Simulation summary

α-Al2O3 in R-3c, interstitial Na, charge +1 by PBEsol => minimum principal value of the onsite force-constant tensor Φii of the sodium atom 15.3 eV/Å², intermediate principal value of the onsite force-constant tensor Φii of the sodium atom 15.3 eV/Å², on-site IFC of Na (stiffest axis) 28.1 eV/Å²
4H-silicon carbide in P6_3mc, sodium atom occupying a carbon lattice site, 4H phase, off-center Na_C(h) in the +3 charge state, akin to a vacancy-interstitial complex by HSE06 (remark: from a small supercell, whose images affect the defect strongly) => minimum principal value of the onsite force-constant tensor Φii of the sodium atom 4.5 eV/Å², intermediate principal value of the onsite force-constant tensor Φii of the sodium atom 11.3 eV/Å², on-site IFC of Na (stiffest axis) 15.0 eV/Å²
zinc-blende aluminum phosphide, sodium atom occupying an aluminum lattice site, charge state -2 by r2SCAN => onsite force constant Φii of the sodium atom along any direction 5.3 eV/Å²